At the r²SCAN level, a substitutional Al impurity at the N site in tetragonal Ti₂N (P4₂/mnm) (remark: not checked against measurements) shows an E_sol(Al) vs. bulk Al and N₂ of 7.75 eV.